Task: estimate the rev-vdW-DF2//r²SCAN+rVV10 result for the reaction WF6 → WF5* + F* (opening one of the surface's Si-O bonds) on OH-terminated amorphous SiO<sub>2</sub> (4.1 OH nm⁻²) (simulation cell cross-section 1.45 nm²) (remark: r2SCAN+rVV10 missed its lab check on barriers; one patch of a glass that a learned potential made; the slab has a lower form).
Answer: activation barrier (from the adsorbed state) 0.98 eV and transition-state energy (relative to the separated reactants) 0.54 eV

Q: What does r²SCAN+rVV10 give for the etch step (*Ge)2(*SiF)SiF → the surface without it + SiF2(g) (SiF2 leaving, with its neighbour's F; Ge in place of two of the site's Si neighbours) on (2×1)-reconstructed Si(100) carrying one F on every dimer atom (1.18 nm^2 surface supercell) (remark: this method missed its lab check on barriers; for the first to leave a perfect terrace; the products lie above the transition state; the saddle covers only part of the step)?
A: The activation barrier is 3.90 eV and the overall barrier (largest rise from any state to a later one, desorption included) is 4.57 eV.